Computed values

Within CHGNet 0.3.0 (machine-learned potential), FeCo3 [Pmm2] (-0.5% biaxial strain in the (001) plane) is found to have a strain-induced change in total energy of 0.315 meV atom⁻¹ and an average in-plane stress (tensile positive) of -0.804 GPa.
YLuO3 [R3c] was studied in PBE, where its computed electronic band gap equals 4.58 eV.
Within rev-vdW-DF2, TaW3S8 [Pmm2] is found to have a formation energy from the elements of -1.02 eV/atom.
Ga2AlAsSb2 [Imm2, #44] was studied in PBE, where its volume per atom equals 27.8 Å³ per atom.
Within r²SCAN, HfSi3O8 [P3, #143] (at p = 1.5 GPa) is found to have a lattice constant a of 5.132 Å, a lattice parameter c of 9.090 Å, a theoretical density of 3.129 g cm⁻³, an average nearest-neighbor distance of 1.635 Å and a mean distance d_avg of the 4 nearest atoms from the Hf site of 1.925 Å.
Within PBEsol, AgTaS3 [Amm2, #38] is found to have a theoretical density of 6.738 g cm⁻³, an average nearest-neighbor distance of 2.414 Å, a lattice constant a of 4.167 Å, a lattice parameter b of 7.575 Å, a lattice parameter c of 6.011 Å and a mean distance d_avg of the 11 nearest atoms from the Ag site of 3.131 Å. In the lab, AgTaS3 (phase not stated) shows a density of 6.82 g/cm³ (orthorhombic, layered).
Li2TaNbO6 [R3] (+2.4% biaxial strain in the (0001) plane) was studied in LAK, where its hole effective mass mh* harmonically averaged over directions equals 2.209 m_e, its strain-induced change in total energy equals 7.289 meV atom⁻¹ and its average in-plane stress (tensile positive) equals 5.023 GPa.
Within PET-OMat-S (machine-learned potential), RbSr2AsBr2 [P-6m2, #187] is found to have a VRH shear modulus G of 11.62 GPa, an E_VRH of 29.64 GPa, an elastic constant C11 of 37.28 GPa, an elastic constant C12 of 19.35 GPa, an elastic constant C13 of 8.71 GPa and an elastic constant C33 of 49.68 GPa.